Relaxed structures from a DFT study of interstitial Li at the P core of the Lomer edge dislocation in GaP (F-43m)

They can include metastable forms and reference structures, such as a clean host or a free molecule. Learned potentials proposed many of the starting structures, and made any amorphous part.

The defect in the dipole's cell (Ga280LiP280, charge -3), relaxed in r2SCAN:
561
Lattice="19.1433 -19.3605 -1.9294 19.1434 19.3605 1.9258 0 0 15.4207" pbc="T T T"
Ga 19.185 -17.27 0.009
P 21.203 -15.904 0.001
P 17.435 -15.78 0.01
Ga 23.494 -11.808 0
Ga 15.911 -11.664 -0.001
Ga 19.674 -11.743 0.005
Ga 12.142 -11.512 -0.003
P 25.489 -10.475 -0.001
P 21.608 -10.37 0.002
P 10.205 -10.251 0
P 14.074 -10.258 0
P 17.823 -10.325 0.001
Ga 8.288 -6.411 0
Ga 12.119 -6.411 0
Ga 15.877 -6.303 0
Ga 19.61 -6.208 -0.001
Ga 23.47 -6.205 -0.002
Ga 27.384 -6.197 -0.003
Ga 31.284 -6.203 -0.003
P 10.203 -5.159 0
P 6.451 -5.02 0
P 13.956 -5.02 0
P 17.665 -4.836 -0.001
P 21.487 -4.82 -0.001
P 25.38 -4.798 -0.001
P 29.335 -4.783 -0.004
P 33.305 -4.819 -0.003
Ga 8.998 -1.192 0
Ga 11.417 -1.192 0
Li 33.1 -1.199 0.004
Ga 30.41 -1.111 -0.001
Ga 27.945 -1.042 -0.002
Ga 5.33 -0.789 0.001
Ga 15.092 -0.788 0
Ga 1.494 -0.707 0.001
Ga 18.951 -0.7 -0.001
Ga 22.9 -0.581 -0.001
Ga 35.925 -0.537 -0.002
P 18.768 -18.632 1.922
Ga 17.613 -14.463 1.945
Ga 21.399 -14.544 1.931
P 23.408 -13.205 1.927
P 19.567 -13.102 1.936
P 15.836 -12.981 1.931
Ga 10.204 -8.963 1.927
Ga 14.067 -8.966 1.927
Ga 17.83 -8.985 1.928
Ga 21.613 -8.982 1.929
Ga 25.481 -9.049 1.932
P 8.268 -7.7 1.928
P 12.139 -7.7 1.927
P 15.947 -7.619 1.927
P 19.698 -7.58 1.927
P 23.543 -7.611 1.929
P 27.405 -7.612 1.936
Ga 10.204 -3.88 1.928
Ga 6.566 -3.711 1.929
Ga 13.843 -3.711 1.928
Ga 17.483 -3.474 1.926
Ga 21.327 -3.428 1.92
Ga 25.261 -3.373 1.911
Ga 33.413 -3.421 1.933
P 8.446 -2.428 1.928
P 11.962 -2.43 1.929
P 4.905 -2.126 1.928
P 15.503 -2.127 1.926
P 19.301 -2.058 1.923
P 23.184 -2.014 1.908
P 35.502 -1.998 1.894
Ga 7.861 1.829 1.929
Ga 12.556 1.828 1.928
Ga 3.892 2.02 1.931
Ga 16.528 2.017 1.927
Ga 20.387 2.072 1.921
Ga 24.09 2.164 1.868
Ga 34.637 2.203 1.922
Ga 31.026 2.536 1.918
Ga 27.659 2.562 1.927
P 10.207 2.972 1.929
P 5.996 3.328 1.929
P 14.421 3.326 1.928
P 18.365 3.447 1.928
P 22.142 3.558 1.936
P 25.726 3.786 1.936
P 32.957 3.776 1.93
P 29.353 4.084 1.923
Ga 8.266 7.401 1.929
Ga 12.142 7.4 1.928
Ga 16.06 7.548 1.929
Ga 19.885 7.607 1.931
Ga 23.641 7.696 1.926
Ga 27.412 7.847 1.924
P 10.204 8.857 1.928
P 14.062 8.885 1.929
P 17.948 8.983 1.93
P 21.728 9.036 1.928
P 25.479 9.101 1.927
Ga 16.083 13.141 1.927
Ga 23.674 13.057 1.927
Ga 19.941 13.151 1.927
P 18.059 14.538 1.927
P 21.885 14.525 1.927
Ga 29.326 -3.423 2.014
P 27.265 -2.066 1.994
P 31.412 -2.061 1.965
P 21.485 -4.816 3.849
Ga 22.877 -0.657 3.842
Ga 26.798 -0.604 3.83
Ga 31.911 -0.621 3.824
Ga 35.821 -0.644 3.843
P 20.79 0.721 3.848
P 24.656 0.838 3.816
P 34.056 0.86 3.825
P 28.232 1.28 3.843
P 30.466 1.264 3.842
Ga 29.35 5.347 3.839
Ga 18.219 15.934 3.842
Ga 19.152 -17.29 3.853
P 21.176 -15.914 3.854
P 17.378 -15.826 3.864
Ga 23.49 -11.813 3.855
Ga 15.909 -11.661 3.857
Ga 19.673 -11.742 3.859
Ga 12.14 -11.51 3.855
P 25.487 -10.486 3.855
P 21.607 -10.371 3.856
P 14.072 -10.256 3.856
P 17.822 -10.323 3.856
P 10.205 -10.249 3.857
Ga 8.289 -6.411 3.855
Ga 12.119 -6.41 3.854
Ga 15.877 -6.303 3.855
Ga 19.609 -6.207 3.852
Ga 23.468 -6.202 3.856
Ga 27.367 -6.183 3.877
Ga 31.31 -6.189 3.878
P 10.204 -5.158 3.855
P 6.452 -5.02 3.856
P 13.956 -5.02 3.855
P 17.664 -4.835 3.854
P 25.37 -4.781 3.853
P 29.343 -4.787 3.936
P 33.319 -4.791 3.87
Ga 8.993 -1.188 3.855
Ga 11.416 -1.189 3.855
Ga 5.31 -0.787 3.855
Ga 15.101 -0.788 3.854
Ga 1.442 -0.7 3.853
Ga 18.97 -0.705 3.85
P 7.419 0.512 3.855
P 12.992 0.51 3.855
P 3.509 0.672 3.855
P 16.903 0.669 3.853
Ga 10.206 4.439 3.856
Ga 6.15 4.71 3.857
Ga 14.263 4.707 3.856
Ga 18.161 4.809 3.855
Ga 21.951 4.882 3.865
Ga 25.651 5.098 3.853
Ga 33.041 5.093 3.85
P 8.247 5.954 3.856
P 12.165 5.952 3.855
P 16.15 6.152 3.856
P 19.995 6.247 3.862
P 23.713 6.382 3.86
P 27.421 6.571 3.854
P 31.277 6.572 3.853
Ga 10.199 10.296 3.862
Ga 14.066 10.309 3.862
Ga 17.942 10.37 3.858
Ga 21.722 10.374 3.855
Ga 25.485 10.393 3.854
P 12.138 11.747 3.867
P 16.008 11.743 3.859
P 23.605 11.74 3.854
P 19.852 11.78 3.855
Ga 22.068 15.885 3.855
P 20.248 17.304 3.851
P 18.766 -18.638 5.781
Ga 17.606 -14.477 5.783
Ga 21.389 -14.548 5.781
P 23.401 -13.21 5.781
P 19.56 -13.105 5.783
P 15.837 -12.984 5.782
Ga 25.474 -9.058 5.783
Ga 10.204 -8.959 5.783
Ga 14.066 -8.963 5.782
Ga 17.829 -8.983 5.782
Ga 21.611 -8.982 5.782
P 8.268 -7.698 5.784
P 12.139 -7.697 5.783
P 15.946 -7.618 5.783
P 19.697 -7.579 5.781
P 23.542 -7.613 5.782
P 27.398 -7.626 5.789
Ga 10.204 -3.88 5.783
Ga 6.567 -3.71 5.783
Ga 13.841 -3.71 5.783
Ga 17.48 -3.475 5.781
Ga 21.312 -3.441 5.78
Ga 25.251 -3.377 5.781
Ga 33.436 -3.366 5.789
Ga 29.344 -3.275 5.826
P 8.447 -2.427 5.783
P 11.961 -2.428 5.783
P 4.905 -2.126 5.783
P 15.503 -2.127 5.782
P 19.299 -2.059 5.779
P 23.17 -2.028 5.779
P 35.521 -2.023 5.775
P 27.171 -1.937 5.779
P 31.51 -1.938 5.78
Ga 7.852 1.828 5.783
Ga 12.561 1.827 5.782
Ga 3.873 2.016 5.784
Ga 16.541 2.013 5.781
Ga 20.408 2.062 5.777
Ga 24.172 2.12 5.76
Ga 34.548 2.136 5.766
Ga 31.007 2.55 5.762
Ga 27.696 2.558 5.77
P 10.205 2.971 5.783
P 5.984 3.325 5.784
P 14.429 3.323 5.783
P 18.383 3.441 5.782
P 22.191 3.517 5.785
P 25.758 3.776 5.781
P 32.943 3.774 5.78
P 29.354 4.104 5.772
Ga 8.265 7.394 5.785
Ga 12.144 7.393 5.785
Ga 16.065 7.542 5.784
Ga 19.887 7.607 5.787
Ga 23.643 7.7 5.785
Ga 27.414 7.848 5.782
P 10.205 8.847 5.785
P 14.067 8.872 5.785
P 17.95 8.982 5.785
P 21.729 9.037 5.784
P 25.481 9.103 5.783
Ga 23.675 13.057 5.782
Ga 16.088 13.153 5.784
Ga 19.94 13.156 5.779
P 21.887 14.526 5.782
P 18.063 14.55 5.776
Ga 19.151 -17.291 7.71
P 21.176 -15.915 7.708
P 17.375 -15.829 7.701
Ga 23.487 -11.815 7.707
Ga 15.909 -11.661 7.708
Ga 19.673 -11.742 7.706
Ga 12.14 -11.51 7.71
P 25.482 -10.487 7.708
P 21.606 -10.371 7.708
P 14.072 -10.255 7.709
P 17.823 -10.323 7.709
P 10.205 -10.249 7.709
Ga 8.288 -6.41 7.712
Ga 12.119 -6.409 7.711
Ga 15.877 -6.302 7.71
Ga 19.608 -6.209 7.71
Ga 23.469 -6.205 7.709
Ga 27.377 -6.19 7.709
Ga 31.307 -6.185 7.709
P 10.203 -5.158 7.711
P 6.452 -5.019 7.711
P 13.956 -5.019 7.711
P 17.665 -4.834 7.71
P 21.485 -4.82 7.709
P 25.376 -4.787 7.709
P 29.338 -4.766 7.71
P 33.316 -4.789 7.708
Ga 8.993 -1.188 7.711
Ga 11.416 -1.188 7.711
Ga 5.308 -0.788 7.711
Ga 15.102 -0.789 7.71
Ga 1.441 -0.706 7.711
Ga 18.969 -0.71 7.71
Ga 22.863 -0.668 7.709
Ga 35.83 -0.662 7.708
Ga 26.796 -0.589 7.708
Ga 31.895 -0.587 7.708
P 7.417 0.511 7.71
P 12.993 0.51 7.71
P 3.504 0.668 7.711
P 16.906 0.666 7.709
P 20.788 0.719 7.71
P 24.668 0.803 7.709
P 34.033 0.813 7.708
P 28.229 1.295 7.709
P 30.468 1.297 7.707
Ga 10.206 4.436 7.711
Ga 6.145 4.707 7.711
Ga 14.268 4.705 7.71
Ga 18.17 4.804 7.71
Ga 21.964 4.865 7.71
Ga 25.657 5.088 7.709
Ga 33.042 5.089 7.708
Ga 29.352 5.342 7.708
P 8.245 5.949 7.711
P 12.167 5.948 7.711
P 16.157 6.146 7.71
P 20.006 6.24 7.71
P 23.719 6.375 7.71
P 27.423 6.566 7.709
P 31.278 6.569 7.708
Ga 10.201 10.292 7.712
Ga 14.075 10.302 7.712
Ga 17.944 10.372 7.71
Ga 21.721 10.379 7.709
Ga 25.486 10.396 7.709
P 12.149 11.734 7.721
P 16.011 11.744 7.711
P 23.605 11.742 7.71
P 19.852 11.784 7.708
Ga 18.236 15.924 7.709
Ga 22.071 15.887 7.709
P 20.251 17.304 7.706
P 18.768 -18.632 9.642
Ga 17.611 -14.464 9.62
Ga 21.397 -14.546 9.632
P 23.405 -13.208 9.634
P 19.565 -13.104 9.628
P 15.836 -12.981 9.634
Ga 25.473 -9.059 9.634
Ga 10.204 -8.963 9.638
Ga 14.067 -8.965 9.638
Ga 17.83 -8.984 9.637
Ga 21.611 -8.983 9.635
P 8.268 -7.7 9.638
P 12.139 -7.7 9.638
P 15.946 -7.619 9.637
P 19.697 -7.579 9.638
P 23.541 -7.614 9.636
P 27.397 -7.627 9.629
Ga 10.204 -3.879 9.639
Ga 6.567 -3.71 9.639
Ga 13.841 -3.71 9.639
Ga 17.48 -3.475 9.638
Ga 21.312 -3.441 9.639
Ga 25.25 -3.377 9.637
Ga 33.437 -3.367 9.627
Ga 29.344 -3.276 9.593
P 8.447 -2.427 9.638
P 11.961 -2.428 9.639
P 4.905 -2.126 9.639
P 15.503 -2.127 9.638
P 19.299 -2.059 9.64
P 23.169 -2.028 9.641
P 35.521 -2.024 9.64
P 27.171 -1.938 9.637
P 31.511 -1.938 9.636
Ga 7.851 1.827 9.638
Ga 12.562 1.826 9.638
Ga 3.872 2.015 9.639
Ga 16.542 2.012 9.638
Ga 20.408 2.061 9.642
Ga 27.697 2.558 9.649
P 10.205 2.969 9.638
P 5.983 3.324 9.638
P 14.43 3.322 9.637
P 18.384 3.44 9.638
P 22.192 3.515 9.635
P 25.758 3.776 9.638
P 32.942 3.775 9.636
P 29.354 4.106 9.644
Ga 8.264 7.394 9.637
Ga 12.145 7.394 9.637
Ga 16.068 7.541 9.636
Ga 19.887 7.607 9.633
Ga 23.642 7.701 9.634
Ga 27.414 7.848 9.636
P 10.204 8.847 9.637
P 14.071 8.872 9.637
P 17.951 8.982 9.636
P 21.728 9.039 9.635
P 25.482 9.103 9.635
Ga 23.674 13.059 9.637
Ga 16.08 13.155 9.638
Ga 19.941 13.153 9.637
P 18.063 14.543 9.638
P 21.886 14.527 9.637
Ga 24.174 2.119 9.658
Ga 34.544 2.133 9.65
Ga 31.006 2.552 9.651
Ga 27.366 -6.184 11.541
Ga 31.312 -6.19 11.539
P 29.344 -4.789 11.482
P 33.32 -4.792 11.546
Ga 19.184 -17.271 11.554
P 21.202 -15.904 11.563
P 17.432 -15.781 11.554
Ga 23.49 -11.814 11.562
Ga 15.91 -11.664 11.565
Ga 19.673 -11.744 11.559
Ga 12.142 -11.512 11.568
P 25.487 -10.486 11.562
P 21.608 -10.372 11.561
P 10.205 -10.251 11.566
P 14.074 -10.257 11.565
P 17.823 -10.324 11.564
Ga 8.289 -6.412 11.566
Ga 12.119 -6.411 11.566
Ga 15.877 -6.304 11.565
Ga 19.609 -6.208 11.567
Ga 23.467 -6.204 11.563
P 10.203 -5.159 11.566
P 6.452 -5.02 11.566
P 13.956 -5.021 11.565
P 17.664 -4.835 11.565
P 21.485 -4.817 11.57
P 25.369 -4.782 11.566
Ga 8.993 -1.188 11.566
Ga 11.416 -1.189 11.566
Ga 5.309 -0.787 11.567
Ga 15.101 -0.787 11.566
Ga 1.442 -0.7 11.57
Ga 18.97 -0.705 11.57
Ga 22.876 -0.657 11.577
Ga 26.799 -0.604 11.587
Ga 31.908 -0.619 11.592
Ga 35.822 -0.646 11.572
P 7.419 0.512 11.567
P 12.992 0.511 11.566
P 3.509 0.672 11.568
P 16.903 0.669 11.567
P 20.789 0.721 11.573
P 24.657 0.836 11.603
P 34.053 0.856 11.592
P 28.232 1.281 11.575
P 30.466 1.267 11.573
Ga 10.206 4.437 11.564
Ga 6.148 4.708 11.564
Ga 14.265 4.705 11.564
Ga 18.163 4.807 11.564
Ga 21.952 4.881 11.554
Ga 25.651 5.098 11.565
Ga 33.04 5.093 11.567
Ga 29.35 5.347 11.578
P 8.246 5.95 11.564
P 12.166 5.949 11.564
P 16.152 6.149 11.564
P 19.996 6.246 11.557
P 23.713 6.382 11.559
P 27.421 6.571 11.564
P 31.277 6.573 11.563
Ga 10.201 10.291 11.564
Ga 14.075 10.301 11.563
Ga 17.944 10.372 11.563
Ga 21.721 10.376 11.565
Ga 25.485 10.393 11.564
P 12.149 11.733 11.555
P 16.01 11.744 11.563
P 23.605 11.741 11.564
P 19.852 11.783 11.566
Ga 18.236 15.924 11.566
Ga 22.07 15.887 11.565
P 20.25 17.304 11.568
Ga 29.326 -3.422 13.4
P 27.263 -2.066 13.424
P 18.86 -18.609 13.492
Ga 17.628 -14.453 13.492
Ga 21.404 -14.54 13.492
P 23.412 -13.202 13.493
P 19.578 -13.092 13.492
P 15.84 -12.984 13.492
Ga 25.48 -9.051 13.486
Ga 10.204 -8.963 13.493
Ga 14.068 -8.966 13.493
Ga 17.83 -8.987 13.493
Ga 21.611 -8.986 13.491
P 8.268 -7.701 13.494
P 12.14 -7.7 13.493
P 15.948 -7.62 13.493
P 19.698 -7.582 13.493
P 23.542 -7.614 13.49
P 27.405 -7.613 13.48
Ga 10.204 -3.881 13.493
Ga 6.566 -3.712 13.493
Ga 13.842 -3.712 13.492
Ga 17.483 -3.475 13.493
Ga 21.327 -3.428 13.499
Ga 25.26 -3.373 13.508
Ga 33.415 -3.42 13.483
P 8.446 -2.428 13.493
P 11.962 -2.43 13.493
P 4.905 -2.127 13.495
P 15.503 -2.127 13.493
P 19.301 -2.059 13.496
P 31.414 -2.059 13.452
P 23.183 -2.014 13.512
P 35.504 -1.998 13.521
Ga 7.86 1.83 13.493
Ga 12.555 1.828 13.493
Ga 3.891 2.02 13.492
Ga 16.528 2.017 13.493
Ga 20.387 2.073 13.499
Ga 34.634 2.201 13.496
Ga 31.025 2.536 13.498
Ga 27.659 2.563 13.492
P 10.206 2.973 13.493
P 5.995 3.328 13.494
P 14.42 3.326 13.494
P 18.364 3.448 13.493
P 22.142 3.558 13.483
P 25.726 3.786 13.482
P 32.957 3.776 13.487
P 29.353 4.085 13.494
Ga 8.265 7.394 13.492
Ga 12.143 7.393 13.491
Ga 16.064 7.542 13.492
Ga 19.886 7.607 13.488
Ga 23.642 7.696 13.492
Ga 27.412 7.847 13.494
P 10.204 8.847 13.491
P 14.066 8.872 13.491
P 17.949 8.981 13.489
P 21.729 9.036 13.491
P 25.479 9.101 13.492
Ga 23.675 13.056 13.492
Ga 16.089 13.151 13.491
Ga 19.941 13.155 13.496
P 18.063 14.549 13.499
P 21.887 14.525 13.492
Ga 24.091 2.164 13.551
P 7.431 0.513 15.421
P 12.986 0.511 15.421
P 3.539 0.674 15.422
P 16.888 0.67 15.42
P 20.758 0.726 15.42
P 24.644 0.902 15.42
P 34.185 0.974 15.42
P 28.188 1.317 15.419
P 30.453 1.284 15.418
Ga 10.206 4.439 15.422
Ga 6.153 4.711 15.422
Ga 14.26 4.709 15.421
Ga 18.156 4.812 15.422
Ga 21.939 4.889 15.42
Ga 25.654 5.09 15.42
Ga 33.044 5.087 15.419
Ga 29.35 5.337 15.419
P 8.248 5.955 15.422
P 12.163 5.954 15.422
P 16.146 6.154 15.422
P 19.986 6.256 15.42
P 23.713 6.377 15.42
P 27.422 6.565 15.419
P 31.278 6.566 15.419
Ga 10.199 10.296 15.414
Ga 14.067 10.308 15.415
Ga 17.944 10.367 15.419
Ga 21.721 10.373 15.42
Ga 25.484 10.393 15.42
P 12.139 11.745 15.409
P 16.01 11.74 15.418
P 23.604 11.74 15.42
P 19.852 11.779 15.42
Ga 18.22 15.934 15.433
Ga 22.068 15.885 15.419
P 20.249 17.305 15.424
